MgO10 in P4/mmm | vdW-DF-C09 | lowest optical phonon frequency at Γ (imaginary shown as negative) -264.9 cm-1
RuPdSb in F-43m | HSE06 hybrid DFT | lowest optical phonon frequency at Γ (imaginary shown as negative) 193.6 cm-1